Computed values

## tetragonal CdGeAs2(101)/orthorhombic FeAs2(010) heterojunction
r²SCAN+rVV10 with HSE06 band edges results
valence band lineup (film measured from the substrate): 0.64 eV
conduction band lineup (film measured from the substrate): -0.23 eV

## amorphous In0.8Mg0.2O1.4 on monolayer WSe2
r²SCAN with hybrid band edges results
remark: a learned potential made the glass; this method failed its lab check
conduction band offset (CBO, barrier for electrons): -1.091 eV
valence band offset (VBO, barrier for holes): 2.159 eV

## ML HfS2 on a TaS2 electrode
r²SCAN+rVV10 results
work per unit area to rigidly separate the interface: 0.254 J/m²
interfacial spacing: 3.296 Å
WF of the contact: 6.135 eV
vacuum level shift on adding the 2D layer: -0.069 eV

## interface between Pt3Sb and amorphous SiO2
r²SCAN results
remark: a learned potential made the glass
eWF: 4.755 eV
vacuum work function of the separated metal slab: 4.700 eV
unrelaxed Wad: 0.057 J/m²

## rhombohedral Ti5Al2C3(0001)/cubic BAs(110) interface
r²SCAN+rVV10 results
minimum interfacial distance: 2.21 Å
interface dipole: -0.06 eV

## Fm-3m Na2Se(110) on P21/c Ba3As14(001)
r²SCAN+rVV10 with HSE06 band edges results
valence band lineup (film measured from the substrate): -0.07 eV
conduction band lineup (film measured from the substrate): 1.12 eV

## In in place of Ge at the interface of NiGe(101) on Ge(111), 1.79×10¹⁴ per cm²
HSE06 results
remark: an idealized interface; the same calculation in r2SCAN failed its lab check
site energy w.r.t. the main interface site (substitutional, bulk-like Ge): 1.30 eV
dopant energy on the Ge lattice site in the third Ge atomic layer from the interface, relative to the primary interface site: 0.98 eV
energy difference ΔE for Ge-site substitution in the first NiGe atomic layer, measured from the main interface site: 0.00 eV
relative energy (Ge site in bulk-like NiGe vs. main interface site): 0.65 eV

## P-3m1 ZrTe2(0001) on Fm-3m Li2S(111)
r²SCAN+rVV10 results
remark: this method failed a lab check: work of separation
interfacial work of separation: 0.33 J/m²